Q: What does PET-MAD-S 1.6 (machine-learned potential) give for GaAlSSe2 (space group Cc) (-4.5% biaxial strain in the (001) plane)?
A: The minimum optical phonon frequency ω_min at the Γ point (imaginary modes negative) is 65.82 1/cm.

Q: What does PBEsol give for ordered MgAl1.5In0.5Se4 (space group R-3m, #166)?
A: The transverse wave speed c_T in a polycrystalline solid is 2.349 km s⁻¹ and the Debye temperature Θ_D from the average sound velocity is 275.9 K.

Q: What does LDA give for Nb2Ag (space group P4/nmm, #129)?
A: The calculated band gap is 0.00 eV.

Q: What does PBEsol give for TiWCu2Ge4 (space group P4mm, #99)?
A: The bulk modulus B_0 is 153 GPa.